First-principles data

| Compound | Space group | System | Theory | Electron affinity [eV] |
|---|---|---|---|---|
| alpha-quartz germanium(IV) oxide(0001) surface | P3₂21 | 9.6 Å thick layer | DFT (PBE) | 4.78 |